Simulation summary

Within r2SCAN+rVV10 with HSE06 band edges, a rock-salt HoS(100) contact on orthorhombic Ag<sub>2</sub>SO<sub>4</sub>(011) (remark: this method failed a lab check: a barrier's change between two metals on one substrate; 4f levels left out) is found to have an electron barrier of 0.60 eV and a hole barrier of 2.56 eV. Within r2SCAN with HSE06 band edges, the Zr<sub>2</sub>Rh/ZnSe(001) interface (remark: this method failed its lab check) is found to have an electron barrier of 1.04 eV and a hole barrier of 1.25 eV. Within r2SCAN with HSE06 band edges, the WB/CdS(0001) interface (remark: this method failed its lab check) is found to have an electron barrier of 0.38 eV and a hole barrier of 1.78 eV. R-3m PtCoO2(0001) on P21/c SrNb2O6(011) was studied in r2SCAN+rVV10 with HSE06 band edges (remark: this method failed a lab check: a barrier's change between two metals on one substrate), where its electron barrier equals 1.00 eV and its hole barrier equals 3.51 eV. a cubic MgPd(110) contact on orthorhombic InVO<sub>4</sub>(001) was studied in r2SCAN+rVV10 with HSE06 band edges (remark: this method failed a lab check: a barrier's change between two metals on one substrate), where its electron barrier equals 0.99 eV and its hole barrier equals 3.66 eV. Within r2SCAN+rVV10 with HSE06 band edges, P63/mmc Zr3Al3C5(0001) on R3m MoS2(0001) (remark: this method failed a lab check: a barrier's change between two metals on one substrate) is found to have an electron barrier of 0.52 eV and a hole barrier of 0.89 eV. the MgIn/Ge(111) interface was studied in r2SCAN with HSE06 band edges (remark: this method failed its lab check), where its electron barrier equals 0.61 eV and its hole barrier equals 0.04 eV. a L12 VIr<sub>3</sub>(100) contact on tetragonal CaO<sub>2</sub>(001) was studied in r2SCAN+rVV10 with HSE06 band edges (remark: this method failed a lab check: a barrier's change between two metals on one substrate), where its electron barrier equals 3.81 eV and its hole barrier equals 1.30 eV. Within r2SCAN+rVV10 with HSE06 band edges, an orthorhombic CoB(001) contact on SiO<sub>2</sub>(001) (P4<sub>1</sub>2<sub>1</sub>2) (remark: this method failed a lab check: a barrier's change between two metals on one substrate) is found to have an electron barrier of 3.83 eV and a hole barrier of 3.73 eV. Within r2SCAN+rVV10 with HSE06 band edges, a tetragonal WSi<sub>2</sub>(001) contact on chalcopyrite-type CuPN<sub>2</sub>(101) (remark: this method failed a lab check: a barrier's change between two metals on one substrate) is found to have an electron barrier of 2.04 eV and a hole barrier of 1.25 eV. Within r2SCAN with HSE06 band edges, Nb5Sb4 on β-Ga2O3(001) (remark: this method failed its lab check) is found to have an electron barrier of 0.39 eV and a hole barrier of 3.80 eV. Within r2SCAN+rVV10 with HSE06 band edges, an orthorhombic ZrGe<sub>2</sub>(010) contact on cubic GaN(110) (remark: this method failed a lab check: a barrier's change between two metals on one substrate) is found to have an electron barrier of 0.88 eV and a hole barrier of 2.13 eV. Within r2SCAN+rVV10 with HSE06 band edges, Cu(001)/Al<sub>2</sub>O<sub>3</sub>(01−12) (corundum structure) is found to have an electron barrier of 4.06 eV. In the lab, Cu on Al2O3 (amorphous) shows a Schottky barrier for electrons of 3.6 eV (ALD film on (100) Si, not crystallized, internal photoemission). NiGa on Ge(111) was studied in r2SCAN with HSE06 band edges (remark: this method failed its lab check), where its electron barrier equals 0.53 eV and its hole barrier equals 0.13 eV. Within r2SCAN+rVV10 with HSE06 band edges, Ca(111)/C(110) (diamond structure) is found to have an electron barrier of 3.98 eV. Pm-3m LaSn3(100) on Pna21 CdP2(100) was studied in r2SCAN+rVV10 with HSE06 band edges (remark: this method failed a lab check: a barrier's change between two metals on one substrate), where its electron barrier equals 1.02 eV and its hole barrier equals 1.09 eV. the HfOs/AlN(0001) interface was studied in r2SCAN with HSE06 band edges (remark: this method failed its lab check), where its electron barrier equals 1.88 eV and its hole barrier equals 3.73 eV. Within r2SCAN+rVV10 with HSE06 band edges, NiAl(110)/Zr-ended CaZrO<sub>3</sub>(010) (orthorhombic perovskite type) is found to have an electron barrier of 2.09 eV. the Ti<sub>2</sub>Pd<sub>3</sub>/AlGaN<sub>2</sub>(10-10) interface was studied in r2SCAN with HSE06 band edges (remark: this method failed its lab check), where its electron barrier equals 1.15 eV and its hole barrier equals 3.03 eV. LaPd5 on AlGaN2(0001) was studied in r2SCAN with HSE06 band edges (remark: this method failed its lab check), where its electron barrier equals 1.04 eV and its hole barrier equals 3.14 eV. the VPd<sub>3</sub>/InP(110) interface was studied in r2SCAN with HSE06 band edges (remark: this method failed its lab check), where its electron barrier equals 0.43 eV and its hole barrier equals 0.91 eV. P-6m2 MoP(0001) on P-3m1 Ge2As2Te5(0001) was studied in r2SCAN+rVV10 with HSE06 band edges (remark: this method failed a lab check: a barrier's change between two metals on one substrate), where its electron barrier equals 0.10 eV and its hole barrier equals 0.35 eV. Within r2SCAN with HSE06 band edges, the W<sub>2</sub>B/AlGaN<sub>2</sub>(0001) interface (remark: this method failed its lab check) is found to have an electron barrier of 1.28 eV and a hole barrier of 2.90 eV. Within r2SCAN with HSE06 band edges, the PdSi/α-Ga<sub>2</sub>O<sub>3</sub>(11-20) interface (remark: this method failed its lab check) is found to have an electron barrier of 0.77 eV and a hole barrier of 3.86 eV.